DFT results

Within PBEsol on HSE06 geometries, a vacancy on the oxygen sublattice next to a chlorine atom occupying an oxygen lattice site in α-Al2O3 (charge 0, spin 1/2, about C1 symmetry, nucleus: Al with 5 O at 1.82 to 2.06 Å, 2.56 Å from the atom with the most spin) (remark: the isotropic part lacks core polarization) is found to have an a_iso(²⁷Al) of 448 MHz and a ²⁷Al anisotropic hyperfine constant b (A∥ = a + 2b) of 19.9 MHz.